Simulation summary

PET-MAD-S 1.6 (machine-learned potential) gives Li2CdSnBr6 (R3) (remark: without LO-TO splitting) an ω_max(Γ) of 227 1/cm.
PET-OMat-S (machine-learned potential) gives Al2Mo3W3 (No. 115) (remark: without LO-TO splitting) an ω_max(Γ) of 335 1/cm.